GeSi3 in Fmm2
functional: DFT (PBE)
lattice parameter along the a axis: 3.913 angstrom
b: 9.532 angstrom
cell parameter along the c axis: 9.648 angstrom

Al4P2SbAs in Pm
functional: PBE0@PBE
computed electronic band gap: 1.82 eV

Pb2ZrTiO6 in Pmm2, In substituting for Pb, 1 in 8
functional: DFT (PBE)
M_tot per cell: 1 μ_B
highest spin moment of any atom: 0.719 μ_B

Al4N3P in Pm, C substituting for N (site 1 of 3), under +1.5% of biaxial strain in the (001) plane (on the ordered crystal's own axes), 1 in 12
functional: DFT (PBE)
remark: doubtful
M_tot per cell: 0.315 μ_B
highest spin moment of any atom: 0.037 μ_B

NaCs2Cl3 in P-3m1, neutral Cl-site vacancy (V(Cl)) (3-fold site), 24 atoms/cell
functional: DFT (PBE)
remark: doubtful: the moment doesn't fit the electron count, so bands are partly filled on this k-mesh
M_tot per cell: 0.778 μ_B
highest spin moment of any atom: 0.112 μ_B

PbSn3O8 in Cmmm
functional: HSE06@PBE
computed direct band gap: 1.841 eV

SnCuO2 in P4mm
functional: PBE+D3(BJ)
remark: doubtful
cell parameter along the c axis: 4.060 angstrom
average layer spacing d_avg: 4.060 angstrom

SnSiO4 in Cmmm, neutral Sn-site vacancy (V(Sn)), in-plane biaxial strain of +1%, (001)-oriented ({001} in the tetragonal setting), supercell size 24 atoms, elemental reference states
functional: MACE-MPA-0 (machine-learned potential)
defect formation enthalpy ΔHf: 8.32 eV

PdSi in P2_13
functional: DFT (PBEsol)
E_f: -0.45 eV per atom
experimental value: PdSi (Pnma): formation enthalpy -57.7 kJ/mol (298 K)

SnTiHf2O8 in Immm, neutral O-site vacancy (V(O)) (next to 1 Hf, 1 Sn and 1 Ti), 24 atoms/cell
functional: HSE06 hybrid DFT
computed largest eigenvalue gap in the neighborhood of the Fermi level: 2.287 eV
computed gap between the highest occupied and lowest unoccupied levels: 2.287 eV

HfZrGeTiO8 in I-4
functional: MACE-MPA-0+D3(BJ) (machine-learned potential)
average volume per atom: 10.7 Å³ per atom

InAlZnSe4 in I-4
functional: DFT (PBE)
computed largest eigenvalue gap in the neighborhood of the Fermi level: 1.486 eV
computed gap between the highest occupied and lowest unoccupied levels: 1.486 eV